Calculated properties

r²SCAN predicts that Y<sub>2</sub>ZrN<sub>3</sub> (space group No. 164) has a negative of the reaction energy with solid Cu of 0.00 eV per Cu atom and a relative mass increase Δm/m<sub>0</sub> for the first Cu uptake step of 0.0 %.

r²SCAN predicts that Y<sub>3</sub>ThN<sub>4</sub> (space group No. 65) (remark: the crystal is unstable) has a negative of the reaction energy with solid Cu of 0.11 eV per Cu atom.